Calculated properties

Compound, Symmetry, System, Method, Remark, Result
the reaction AlI3* → AlI2* + I* on Al/Ni-terminated NiAl(110) precovered with 3.7 (Cp) per nm², -, 1.64 nm² cell, rev-vdW-DF2, "this method missed its lab check on clean surfaces' barriers; the barrier may be too high, as the path starts above the reactants' lowest state; the saddle has no imaginary mode on a rigid slab; it binds differently on the clean surface; the clean surface's cell may differ in width; the clean surface's value is doubtful", "TS energy shift, covered minus clean surface, gas-referenced 2.27 eV"
HF₂⁻-mediated Si–O bond scission in aqueous SiF₃-OAl(OH)₂(H₂O) (a molecular model of aluminum silicate), -, "3 additional explicit H₂O, etchant at 1 mol L⁻¹, associative reaction path", ωB97M-V/SMD//B3LYP-D4, "this method missed its lab check; the change with temperature is unreliable; another path, with a much lower barrier, may be taken instead; the metal has fewer neighbors than in many solids, so may react far more easily than its film; the metal may hold too few waters; forms with a further bridge, which can be much lower, were left out", Gibbs energy of activation at 80 °C taken as the largest increase from the reactants or any preceding minimum 44.3 kJ mol⁻¹; log10 of the per-bond transition state theory rate in s⁻¹ at 80 °C in 1 M etchant 6.3
substitutional N on the C site with added H near the SiO₂/4H-SiC{0001} interface, -, "depth 3.9 Å in the 4H-SiC, SiO₂ on Si-face (0001), interface 1", HISS, one site in one model; a metastable level in HSE06; the passivant doesn't stay bonded at the defect; the same calculation in HSE06 missed its lab check, +1/0 CTL referenced to the 4H-SiC VBM 0.88 eV
α-cristobalite SiO₂(101) slab with single (Q3) silanols at a coverage of 4.9 nm⁻², -, "O atom (in C6H16O4V; bonded to H and V; accepting 2 H bonds from O, donating an H bond to O; one of 2 alike) of the adsorbed product of the step O-VO(OiPr)2* + H2O → O-V(OH)2(OiPr)2* (earlier: VO(OiPr)3 binds at O-H and loses OiPr as iPrOH), θ = 0.61 nm⁻²", r²SCAN+rVV10, the product may have lower forms, length of the O–H bond 0.97 Å; length of the O–V bond 1.92 Å; smallest hydrogen–acceptor separation in hydrogen bonds donated to this atom by oxygen 1.76 Å; H···O hydrogen-bond length (as donor) 1.85 Å; vertical offset Δz from the highest non-H atom of the pre-adsorption surface 0.7 Å
"metal-insulator-metal stack (amorphous SiO₂, Ru(0001) electrodes, O excess of 1.1 atoms/nm²)", -, added O atom (bonded to 4 Ru at 1.91 to 1.93 Å; 3.5 Å into the electrode from the electrode's outer plane) at interstitial O (3.5 Å into the electrode from the electrode's outer plane) in a stack, PBEsol ΔSCF on r²SCAN geometries, atoms' shifts narrowly missed their lab check; one small model of the interface, "O 1s XPS peak position in binding energy (EF = 0, calibrated to one measured peak) 532.02 eV"
amorphous-phase AlN, -, "reaction Al-N + CH3OH → Al-OCH3 + H-N of one molecule with one Al-N bond, single site chosen for a low-energy product: bond length 1.83 Å, Al under attack bound to 4 N, departing N bound to 3 Al with angles of 116° and 136° to that bond", r²SCAN+rVV10, this method missed its lab check on reaction energies; a learned potential made the glass; other bonds change too; the search is unsure in glasses with a metal; the molecule falls apart with no barrier, "ΔGr (T = 25 °C, pi = 1 bar for every gas) 1.81 eV; ΔGr (T = 400 °C, pi = 1 bar for every gas) 2.63 eV; ΔGr (T = 900 °C, pi = 1 bar for every gas) 3.68 eV"
reaction Cu(P(CH3)3)(acac)* → Cu(P(CH3)3)* + acac* on Al-terminated θ-CuAl2(001) precovered with 2.7 CH3CH(CH2)CH3 per nm², -, "1.83 nm² cell, acac: acetylacetonate", harmonic transition-state theory on r²SCAN+rVV10//rev-vdW-DF2, "the same calculation in rev-vdW-DF2 missed its lab check on clean surfaces' barriers; the layer rearranges into a higher form than its reference, and a lower one may exist; the search may have missed a lower arrangement of the layer; no saddle, as the path falls straight to the products; may be too fast, as any rise to the separated fragments isn't counted", "common logarithm of the reaction probability per surface collision from the gas phase at 300 °C, layer blocking not included 0.0"
isolated Pt adatom at the A-type step (square microfacet) of Co(0001), -, -, transition-state theory on r²SCAN+rVV10 with RPBE's prefactor, this method missed its lab check on barriers, rate constant k(25 °C) per path for descent of the step by hopping 0.013 s⁻¹; rate constant k(100 °C) per path for descent of the step by hopping 9.2 s⁻¹; rate constant k(250 °C) per path for descent of the step by hopping 16000 s⁻¹; rate constant k(400 °C) per path for descent of the step by hopping 970000 s⁻¹
wurtzite gallium mononitride, P6₃mc, "Nᵢ–Fe(Ga), net charge +2, spin quantum number 2, approx. C1 local symmetry", PBEsol on HSE06 geometries, may be spin-contaminated, net spin magnetization summed over all Fe sites 3.25 electrons; net spin magnetization summed over all Ga sites 0.12 electrons; net spin magnetization summed over all N sites 0.63 electrons
amorphous In-Zn-O with In:Zn = 2:1, -, "In atom (neighbours O at 2.06, 2.10, 2.11, 2.17 and 2.19 Å; nearest metal Zn at 3.17 Å; 2.39 Å from the defect) at an O vacancy (charge +2; the missing O was bonded to 2 In and 1 Zn; nearest metals In at 2.4 Å, Zn at 2.6 Å, In at 2.8 Å, In at 3.0 Å and In at 3.1 Å)", r²SCAN ΔSCF, "not checked against measurements; a learned potential made the glass; without the cell's charged background, about 0.2 eV higher per unit of positive charge", ΔEB(In 3d) with respect to the pristine-film In average 0.13 eV
the gas-phase abstraction Ru(cymene)(tmm) + CH3 → Ru(cyclo[C(CH(CH3)2)CHCHC(CH2)CHCH])(tmm) + CH4, -, "cymene: p-cymene, tmm: trimethylenemethane", ωB97X-D3(BJ), -, "distance between the C and H atoms of the reacting bond in the first reactant 1.10 Å; C-H Mayer BO (reacting bond, reactant 1) 0.96; Hirshfeld charge q_Ru in reactant 1 0.34 e; net atomic charge on the first reactant's reaction-site C from Hirshfeld population analysis -0.10 e"
shorted capacitor of wurtzite Al0.67Sc0.33N (0001) on Mo(110) and under Ti-ended TiN(111), -, "8 cation planes thick, ordered alloy with zigzag chains of the rarer cation, bcc Mo and rock-salt TiN strained to fit the film, abrupt single-domain model, polarized toward the top interface", r²SCAN+rVV10, not checked against measurements; the top electrode is strained by up to 5.6%, out-of-plane electric field in the film (negative when opposite to the polarization) 3.9 MV/cm
baddeleyite-type hafnium(IV) oxide, -, "Sn(Hf)–Si(Hf), charge +1, spin 1/2, about C1 symmetry, nucleus: Hf with 7 O at 2.02 to 2.31 Å, 2.14 Å from the atom with the most spin", r²SCAN on HSE06 geometries, the isotropic part lacks core polarization, ¹⁷⁷Hf Fermi contact hyperfine interaction -14.7 MHz; axial part (A∥ − A_iso)/2 of the ¹⁷⁷Hf hyperfine tensor -0.27 MHz
diamond cubic Si, Fd-3m, "Pt on Si's site next to Sn on Si's site, charge +1, spin 1/2, about Cs symmetry, nucleus: Pt with 3 Si at 2.34 to 2.35 Å and 1 Sn at 2.59 Å, part of the defect, 2.35 Å from the atom with the most spin", DD-PBE0 on HSE06 geometries, -, net unpaired spin inside the atomic Voronoi polyhedron 0.172 electrons
Ti diffusion along the (20-21)[1-210] symmetric tilt grain boundary in hcp Ru, -, -, r2SCAN meta-GGA, this method missed its lab check, relative stability of substitutional Ti (energy above the lowest-energy Ti state there) 0.00 eV; energy of the Ti_Ru–v_Ru pair above the most favourable Ti configuration there 1.39 eV
MgZn7Se8, F-43m, "Re on Mg's site, an ordered alloy", r²SCAN with HSE06 band edges, "spin-orbit coupling matters here, and is left out; less sure for a partly filled d or f shell; a charge may not be stable; the host's gap may be too narrow", (3+/2+) thermodynamic transition level above the valence band edge 0.20 eV; (3+/2+) thermodynamic transition level below the conduction band edge 2.29 eV